Simulation summary

compound & symmetry & case & theory & remark & result \\
\hline
CdZn3Te4 & P-4m2 & -1.6% biaxial strain in the (001) plane & SevenNet-0 (machine-learned potential) & - & strain energy 2.069 meV/atom; mean biaxial stress (tension positive) -0.672 GPa \\
AlGa$_4$P$_3$As$_2$ & R3m & +3% biaxial strain in the (10-10) plane, other dimensions held & DFT (r2SCAN) & doubtful & average electronic part of the relative permittivity 10.13; directionally averaged long-wavelength refractive index 3.182 \\
PdSr$_2$Ge & Amm2 & - & SCAN+rVV10 & - & near-Fermi-level density of states (DOS, window half-width ≈ 0.2 eV) 0.524 states/eV per atom; average band velocity magnitude at E$_F$ 3.885 10⁵ m/s \\
Zn$_2$Ag$_2$SrBa & P$\bar{3}$m1 & - & DFT (PBEsol) & - & ρλ product along [001] 29.55 10⁻¹⁶ Ω m²; Voigt-Reuss-Hill Poisson ratio ν$_{VRH}$ 0.359; aggregate compressional wave velocity V$_P$ 2.920 km/s; v$_t$ (polycrystal) 1.370 km/s; Debye temperature derived from elastic moduli 154.6 K \\
KBC & P6$_3$/mmc & - & DFT (r2SCAN) & - & onset of the high-absorption region (α ≥ 10/μm) 1.319 eV; R(589 nm) 27.75 %; 589 nm refractive index 2.206; optical extinction coefficient at a wavelength of 589 nm 1.391; 193 nm refractive index 1.984; optical extinction coefficient at a wavelength of 193 nm 0.910 \\
Ru$_2$LaAs$_2$ & I4/mmm & - & DFT (PBEsol) & without LO-TO splitting & maximum zone-center phonon frequency (no LO-TO splitting) 278 cm-1 \\
Li$_4$SrBa & Immm & - & DFT (PBEsol) & - & near-Fermi-level density of states (DOS, window half-width ≈ 0.2 eV) 0.738 states/eV per atom; G$_H$ 6.93 GPa; polycrystalline Young's modulus (Hill) 17.48 GPa; Voigt-Reuss-Hill Poisson ratio ν$_{VRH}$ 0.261; aggregate compressional wave velocity V$_P$ 3.245 km/s; v$_t$ (polycrystal) 1.845 km/s \\
Ta3ZrW2C3 & P3m1 & - & HISS & - & calculated VBM–CBM gap 0.0 eV \\